Task: estimate the r²SCAN+rVV10 result for the reaction Sc(CH3COO)* + F* + CH3COOH(g) → Sc(CH3COO)2* + HF(g) at a top Sc atom (originally bonded to 5 F) on ScF3(100) at its fivefold site (1.62 nm² cell) (remark: not checked against measurements; a state may be metastable; includes a rearrangement of the surface).
Answer: ΔE of ligand uptake -0.23 eV

Task: estimate the RPBE//r²SCAN+rVV10 result for the reaction Ga* + THF(g) → Ga(THF)* at a top Ga atom (originally bonded to 5 F) on GaF3(01-12) at its fivefold site (2.01 nm² cell) (remark: not checked against measurements).
Answer: ΔE of ligand uptake -0.55 eV